{"compound": "tungsten trisulfide", "space_group": "P4/mbm", "method": "PET-MAD-S 1.6 (machine-learned potential)", "remark": "doubtful: it includes the strain energy of another functional's geometry", "ΔE (vs. P4/nmm phase) [meV/atom]": -151.8}